First-principles data

With r2SCAN, we obtain for CdPb4S3Se2 [No. 107] (+1.5% (110) biaxial strain) a volume of 27.4 Å3/atom.
Calculations on Ag2CsF3 [No. 71] with PBEsol yield a volume of 18.6 Å3/atom.
With r2SCAN+rVV10, we obtain for ScInCu2O4 [No. 12] a volume of 13.1 Å3/atom.
Calculations on SnCdPb2Se4 [No. 166] with LDA yield a volume of 25.4 Å3/atom.